We ran r2SCAN with spin–orbit coupling on Fe2P-type Pt₂Ge (space group P6̄2m, no. 189) (remark: The undoped crystal's own electrons and holes change the coefficient by 10 μV/K or more up to 10²¹ per cm³ at 300 K, up to 10²¹ at 600 K and up to 10²¹ at 900 K, and the second set's often at heavier doping and lower temperature too. Those values hang on the overlap, and on giving electrons and holes the same relaxation time. HSE06 gives these bands no gap) and found that its intrinsic carrier concentration n_i at T = 300 K is 2.2e+21 cm^-3, its intrinsic carrier concentration n_i at T = 600 K is 2.2e+21 cm^-3 and its intrinsic carrier concentration n_i at T = 900 K is 2.3e+21 cm^-3.
When the cadmium beryllium telluride CdBeTe₂ (space group Pmn2₁, no. 31) is calculated with r2SCAN with spin–orbit coupling, the intrinsic carrier concentration n_i at T = 900 K is 8.5e+14 cm^-3.
We ran HSE06 with spin–orbit coupling on BaInAsO (space group Pmc2₁, no. 26) and found that its intrinsic carrier concentration n_i at T = 600 K is 9.3e+14 cm^-3 and its intrinsic carrier concentration n_i at T = 900 K is 5.9e+16 cm^-3.
When intermetallic Nb₂FePdSn₂ (space group I4̄2d, no. 122) is calculated with r2SCAN with spin–orbit coupling (remark: The undoped crystal's own electrons and holes change the coefficient by 10 μV/K or more up to 10¹⁹ per cm³ at 600 K and up to 10²⁰ at 900 K, and the second set's often at heavier doping and lower temperature too. Those values, of which some even have their sign reversed, hang on the gap, and on giving electrons and holes the same relaxation time. HSE06 gives these bands a gap of 0.81 eV), the intrinsic carrier concentration n_i at T = 600 K is 6.5e+17 cm^-3 and the intrinsic carrier concentration n_i at T = 900 K is 1e+19 cm^-3.
We ran r2SCAN with spin–orbit coupling on SrP2 (space group P21/c) (remark: The undoped crystal's own electrons and holes change the coefficient by 10 μV/K or more up to 10¹⁸ per cm³ at 900 K, and the second set's often at heavier doping and lower temperature too. Those values hang on the gap, and on giving electrons and holes the same relaxation time. r2SCAN usually makes a gap too narrow. HSE06 gives these bands a gap of 1.44 eV) and found that its intrinsic carrier concentration n_i at T = 600 K is 3.2e+15 cm^-3 and its intrinsic carrier concentration n_i at T = 900 K is 2.2e+17 cm^-3.
We ran r2SCAN with spin–orbit coupling on Sr₂ZnAsN (space group P2₁/m, no. 11) (remark: The undoped crystal's own electrons and holes change the coefficient by 10 μV/K or more up to 10¹⁸ per cm³ at 900 K, and the second set's often at heavier doping and lower temperature too. Those values hang on the gap, and on giving electrons and holes the same relaxation time. r2SCAN usually makes a gap too narrow. HSE06 gives these bands a gap of 1.50 eV) and found that its intrinsic carrier concentration n_i at T = 600 K is 2.8e+15 cm^-3 and its intrinsic carrier concentration n_i at T = 900 K is 1.8e+17 cm^-3.
When the zinc hafnium nitride ZnHfN₂ (space group I4₁/amd, no. 141) is calculated with r2SCAN with spin–orbit coupling, the intrinsic carrier concentration n_i at T = 900 K is 1.1e+16 cm^-3.
When the thallium thulium sulfide TlTmS₂ (space group R3̄m, no. 166) is calculated with r2SCAN with spin–orbit coupling, the intrinsic carrier concentration n_i at T = 900 K is 9.9e+15 cm^-3.